Formula & Space group & System & Functional & Result \\
\hline
m-ZrO$_2$ & - & substitutional Si on the Zr site paired with the O self-interstitial, defect charge +1, O site with CN = 3, C1 point symmetry & PBEsol at r2SCAN's lattice & bond length O-O (at the defect) 1.358 Å; mean distance from Si to 2 O neighbours (for the defect's Si) 1.771 Å \\
HfZrO4 & Pc & W on Hf's site next to interstitial O, polar orthorhombic phase, Hf and Zr in alternate (001) planes, charge +2, at a 3-fold site of O, C1 symmetry & RPBE at r2SCAN's lattice & bond length O-O (at the defect) 1.448 Å \\